| Crystal | Symmetry | Case | Functional | Remark | Result |
|---|---|---|---|---|---|
| a-InGaZnO (In:Ga:Zn = 1:1:2) | - | Zn atom (neighbours O at 1.92, 2.00 and 2.05 Å; H at 1.69 Å; nearest metal Zn at 3.03 Å; 1.69 Å from the defect) at an O vacancy holding one H (charge +1; as H on metal; the missing O was bonded to 1 Ga and 3 Zn; nearest metals Zn at 1.8 Å, Zn at 1.8 Å, Zn at 2.2 Å, Ga at 2.7 Å and Zn at 3.3 Å) | HSE06 on r2SCAN geometries | such values missed their lab check; a learned potential made the glass; the sign means little, as η is near 1 | ⁶⁷Zn NQCC (C_Q) -13.3 MHz; asymmetry parameter of the nuclear quadrupole interaction 0.97 |
| o-HfO2 | No. 29 | hydrogen–fluorine complex (H(i)–F(O)), charge -1, spin 1/2, on the O site with 3 Hf at a mean 2.10 Å, about C1 symmetry, nucleus: F with 1 H at 2.09 Å and 4 Hf at 2.09 to 2.67 Å, part of the defect, 2.54 Å from the atom with the most spin | HSE06 hybrid DFT | this charge is never the stable one; the electron may be partly the host's own | site spin magnetisation (Voronoi-cell integration) 0.038 electrons; net s-electron spin within the atom's projector augmented-wave sphere 0.001 electrons; site-projected net spin of p character (PAW sphere) 0.007 electrons |
| the aqueous cleavage of the Al-O bond of Al(OH)2(H2O)-OAl(OH)2(H2O) (a cluster model of Al2O3) by oxalic acid | - | 3 further explicit waters, etchant at 1 mol/L, a path on which the metal first binds the new group | ωB97M-V/SMD//B3LYP-D4 | this method missed its lab check; includes the metal's uptake of water; the metal may hold too few waters; forms with a further bridge, which can be much lower, were left out | E_elec(PC) rel. to isolated reactants -177.4 kJ mol⁻¹ |
| antipolar orthorhombic Pbca Hf0.5Zr0.5O2 with a lanthanum cation fraction of 12.5% and a compensating oxygen-vacancy concentration of 3.12% of O sites | - | lattice-matched to the polar phase's (001) plane under +2% biaxial strain, own minimum-energy orientation, cation disorder from a single Hf14Zr14La4O62 SQS | r2SCAN+rVV10 | - | ECN of O 3.2; mean bond distance of O to its bonded neighbours 2.155 Å |
| TaSi2 | No. 180 | C40 phase, pure shear stress on the (0001) plane in the [01-10] direction | r2SCAN meta-GGA | - | strain perpendicular to the slip plane at a shear strain of 1.4% 0.0 %; strain perpendicular to the slip plane at a shear strain of 3.5% 0.1 %; strain perpendicular to the slip plane at a shear strain of 7% 0.3 %; strain perpendicular to the slip plane at a shear strain of 10.5% 0.6 %; strain perpendicular to the slip plane at a shear strain of 14% 1.0 %; strain perpendicular to the slip plane at a shear strain of 17.5% 1.7 % |
| aqueous-phase Zn–O bond scission by HCl in the Zn(OH)(H2O)2–OSn(OH)3 cluster model of In-, Ga-, Zn- or Sn-based oxides (IGZO, ITO, etc.) | - | pathway with the new ligand coordinating to the metal first, 3 additional explicit waters, preformed etchant complex at 1 mol/L | ωB97M-V/SMD//B3LYP-D4 | this method missed its lab check; the metal has fewer neighbors than in many solids, so may react far more easily than its film; the metal may hold too few waters; ωB97M-V's barriers on metals are below measured ones; forms with a further bridge, which can be much lower, were left out | gas-phase ΔE_el part of the activation Gibbs energy at 25 °C 6.5 kJ mol⁻¹; implicit solvation contribution to the free energy barrier at 25 °C 21.6 kJ mol⁻¹; zero-point energy contribution to the Gibbs free energy of activation at 25 °C 0.2 kJ mol⁻¹; thermal enthalpy contribution to ΔG‡ at 25 °C -2.1 kJ mol⁻¹; entropic barrier −TΔS‡ at 25 °C 3.9 kJ mol⁻¹ |
| first transition state in the aqueous cleavage of the Si-N bond of Si(OSiH3)2(NH2)-NHSiH3 (a cluster model of silicon oxynitride) by OH⁻ with N(CH3)4⁺ | - | 3 further explicit waters, etchant at 1 mol/L, its parts already together, associative path; at this point: Si-O forms | ωB97M-V/SMD//B3LYP-D4 | - | Wiberg index of the scissile Si–N bond to the leaving group 0.77; intrinsic atomic orbital partial charge on the central silicon atom 1.81 e; IAO atomic charge on the departing N atom -1.18 e; Si-O WBO (bond being formed) 0.11 |
| Ta2C | P-3m1 | Zr migration by the vacancy mechanism, on Ta's site, paired with a vacancy of Ta | optB86b-vdW on r2SCAN geometries | the same calculation in r2SCAN missed its lab check | activation energy of diffusion at a fixed vacancy concentration 3.11 eV |
| cubic GaP | - | vacancy on the P sublattice, q = +3 | HSE06 (partly with r2SCAN force constants) + T-matrix | not checked against measurements; the defect's scattering is probably a little low; a charged defect's resonance can depend on the cell's size; a lower structure may have been missed; this charge state may not be the stable one | f_res,min from the phonon scattering phase shifts, sharp or broad resonance 2.9 THz |
| bimolecular surface step between Mo(acac)* and H* on Mo(111) that yields Mo* + Hacac* | - | Hacac: acetylacetone (enol), acac: acetylacetonate | harmonic transition-state theory on RPBE//rev-vdW-DF2 | the saddle is only one stage's, and another may be higher; DFT didn't follow the whole path | lg(k_f/s⁻¹) at 200 °C, site-normalised, unit coverages -7.8; lg(k_f/s⁻¹) at 300 °C, site-normalised, unit coverages -4.0; lg(k_f/s⁻¹) at 400 °C, site-normalised, unit coverages -1.3; log10 of the reverse rate constant in s⁻¹ at 300 °C, per site at unit coverages 5.4 |
| amorphous ternary oxide containing gallium and zinc in a mole ratio of 1 to 5 | - | O atom (bonded to 4 Zn; 2.95 Å from the defect) at an O vacancy holding two H (charge +2; as one H on metal and a hydroxyl; the missing O was bonded to 4 Zn; nearest metals Zn at 1.9 Å, Zn at 2.0 Å, Zn at 2.4 Å, Zn at 2.7 Å and Zn at 3.5 Å) | r2SCAN meta-GGA | not checked against measurements; a learned potential made the glass; without the cell's charged background, about 0.2 eV higher per unit of positive charge; with the core hole its sign may differ | O 1s binding energy shift without final-state effects, relative to the O average in the defect-free film 0.21 eV; initial-state ΔBE(O 1s) vs. the same atom without the defect 0.26 eV |
| an extra Y atom in amorphous Ta2O5 | - | charge +3, Fermi level at mid-gap, mean over cells' lowest sites | r2SCAN meta-GGA | not checked against measurements; a learned potential made the glass | solution energy relative to bulk Y -7.45 eV; solution energy relative to an isolated Y atom -11.56 eV |
| the reaction RhH(PF3)4(g) + 9/2 O3(g) → Rh(s) + 4 POF3(g) + 9/2 O2(g) + 1/2 H2O(g) | - | - | optB88-vdW//rev-vdW-DF2 | this method missed its lab check, putting depositions too far uphill | ΔE_rxn (electronic) -16.54 eV; Gibbs free energy of reaction at 200 °C and 1 bar partial pressure of each gas -18.66 eV; Gibbs free energy of reaction at 300 °C and 1 bar partial pressure of each gas -19.12 eV; Gibbs free energy of reaction at 400 °C and 1 bar partial pressure of each gas -19.56 eV |
| Re | P63/mmc | free-standing 1.25 nm diameter [0001] nanowire, 37 atoms per repeat, 300 K, current along the wire | r2SCAN meta-GGA | not checked against measurements | conductance in the ballistic limit (Fermi energy shifted by -0.2 eV) 13.1 G₀; conductance in the ballistic limit (Fermi energy shifted by -0.1 eV) 14.2 G₀; conductance in the ballistic limit (Fermi energy shifted by +0.1 eV) 9.94 G₀; conductance in the ballistic limit (Fermi energy shifted by +0.2 eV) 10.4 G₀ |
| (V_S + H) near the interface of monolayer WS2 with an overlying amorphous HfO2 film | - | 1.5 Å from interface 1 in monolayer WS2 | r2SCAN+rVV10 | one site in one model; the passivant doesn't stay bonded at the defect; its depth differs with its charge; the same calculation in HSE06 missed its lab check | E_t − E_V (+1/0, ML WS2) 1.19 eV; E_t − E_V (0/-1, ML WS2) 1.63 eV |
| AlOF in the amorphous phase | - | ligand transfer F* + SiCl(CH3)3 → Cl* + SiF(CH3)3, which hands Cl to a top Al atom (originally bonded to 4 F and 2 O), surface area of 1.39 nm² per cell | r2SCAN+rVV10 | one site of one small amorphous model; the starting site has a lower form | Bader charge of the reacting Al at the TS 2.62 e; Bader charge of the reacting F at the TS -0.90 e; Bader charge of the reacting Si at the TS 2.90 e; Bader charge of the reacting Cl at the TS -0.78 e |
| the gas-phase ligand exchange WHBr4 + AlH3 → WH2Br3 + AlH2Br | - | - | PBE0-D3(BJ)//ωB97X-D3(BJ) | not checked against measurements; strong spin-orbit coupling is left out | ΔH_rxn at 298 K -76.8 kJ mol⁻¹ |
| 2H-WSe2 | No. 194 | phosphorus-on-selenium substitution (P(Se)), net magnetization 1 μB (q = 0), 0 μB (q = -1) | DD-r2SCAN | depends on the cell's size; from an extrapolated curve; such barriers missed their lab check, and real ones can be far lower | classical hole capture barrier at charge -1 from the configuration coordinate diagram 0.43 eV |
| reaction Co(iPr-amd)2(g) + 12 O2(g) → Co(s) + 12 CO2(g) + 4 HCN(g) + 15 H2(g) | - | iPr-amd: N,N'-diisopropylacetamidinate | RPBE//rev-vdW-DF2 | this method missed its lab check, putting depositions too far uphill | ΔE_rxn (electronic) -38.07 eV; Gibbs free energy of reaction at 200 °C and 1 bar partial pressure of each gas -52.12 eV; Gibbs free energy of reaction at 300 °C and 1 bar partial pressure of each gas -54.42 eV; Gibbs free energy of reaction at 400 °C and 1 bar partial pressure of each gas -56.76 eV |
| hafnon (HfSiO4) | - | titanium-on-hafnium substitution (Ti(Hf)), charge -1, spin 1/2, about D2d symmetry, nucleus: Si with 4 O at 1.61 to 1.63 Å, 3.6 Å from the atom with the most spin, mean of 4 alike | PBEsol on HSE06 geometries | the isotropic part lacks core polarization | isotropic ²⁹Si hyperfine parameter A_iso 0.89 MHz; axial component b of the ²⁹Si hyperfine tensor (A∥ = a + 2b) 0.35 MHz |
| O vacancy close to the SiO2/Al0.25Ga0.75N interface for the two polar orientations of Al0.25Ga0.75N | - | 5.9 Å into the amorphous SiO2 from interface 1, the metal face, (0001), of Al0.25Ga0.75N against SiO2, total charge 0, reaction: among the atoms of Si-Si + H2, a step that breaks H-H and forms Si-H and Si-H | HISS + transition-state theory with a kT/h prefactor | one path at one site in one model; a more direct path may be much lower; may include a change elsewhere in the stack; not checked against measurements | log10 k_r (s⁻¹, ZPE-corrected, T = 125 °C) -47.5; log10 k_r (s⁻¹, ZPE-corrected, T = 400 °C) -22.6 |
| gas-phase reaction MoOCl3 + HN(CH3)2 → MoO(N(CH3)2)Cl2 + HCl | - | - | ωB97M-V//ωB97X-D3(BJ) | - | transmission coefficient κ (Eckart tunneling, highest TS, 100 °C) 1.1; transmission coefficient κ (Eckart tunneling, highest TS, 200 °C) 1; transmission coefficient κ (Eckart tunneling, highest TS, 300 °C) 1; transmission coefficient κ (Eckart tunneling, highest TS, 400 °C) 1 |
| amorphous ZrO2 on amorphous Al2O3 | - | Zr atom (bonded to 5 O at 1.92 to 2.28 Å; 1.8 Å from the defect's centre; 4.5 Å into the amorphous ZrO2 from the interface) at an O vacancy (charge 0; 5.7 Å into the amorphous ZrO2 from the interface) in a stack | PBEsol ΔSCF on HSE06 geometries | atoms' shifts narrowly missed their lab check; one small model of the interface; includes a wider rearrangement of the stack | Zr 3d CLS vs. the same atom with the defect absent -0.86 eV; initial-state component of the Zr 3d CLS vs. the same atom in the defect-free cell -0.42 eV; final-state contribution to the Zr 3d core-level shift relative to the same atom without the defect -0.44 eV |
| interstitial H near the Si(001)/Si2N2O interface | - | bonded to 2 Si (charge +1) or 1 Si (charge -1), 1.3 Å into Si from interface 2 | TASK | one site in one model; shallow levels aren't counted | stable defect charge at E_F − E_V = 0, with E_V that of Si 1 e; stable charge state at the Si CBM -1 e |